{"formula": "PtCoW2", "sg": "I4/mmm", "case": "(100) surface plane, 5.6 Å slab", "xc": "EAM (force field)", "surface energy [J/m²]": 2.4}